Simulation summary

PbCdSn2Se4 [P2/m], -1.5% uniaxial strain along [100] / HSE / calculated electronic band gap 0.00 eV
Rb3AlGa2Bi3H3 [R3] / GGA-PBEsol / transverse elastic wave velocity in the polycrystal 1.606 km s⁻¹ / Debye temperature Θ_D from the average sound velocity 176.5 K
O4ScY7 [C2, no. 5] / DFT-LDA (remark: doubtful: it includes the strain energy of another functional's geometry) / mixing energy relative to Sc2O and Y2O in the I41/amd structure 15.44 meV per atom
BCd [R-3m, no. 166] / rev-vdW-DF2 (remark: doubtful: it relaxed to a cell whose proportions differ from the given one's by over 8%) / V/N 14.2 Å3/atom
BiIrTi [F-43m, no. 216], external pressure of 2 GPa / vdW-DF-C09 / calculated electronic band gap 0.82 eV
SiV5 [Cmmm, no. 65], external pressure of 3 GPa / GGA-PBEsol / softest optical mode frequency at q = 0 (negative if unstable) 139.8 1/cm
AgHg2InS4 [I-42m, no. 121] / r²SCAN (remark: doubtful) / κ_L (⊥ c, 300 K) 0.584 W/(m K)
NiNO2F6 [Cmmm], at 1.5 GPa / r2SCAN+D3(BJ) / softest optical mode frequency at q = 0 (negative if unstable) 26.36 1/cm
Ca4AsSe2Cl [I4/mmm] / PBEsol+D3 / calculated electronic band gap 1.39 eV
SSi2Te3 [C2, no. 5] / DFT-LDA / hole effective mass m_h* harmonically averaged over directions 0.770 m_0
Cd2Zn3 [P-3m1], on the lattice of Au2Zn3 / HSE / calculated electronic band gap 0.00 eV
W2Cu [Fmmm] / PET-OMAD-S (machine-learned potential) / V/N 14.4 Å3/atom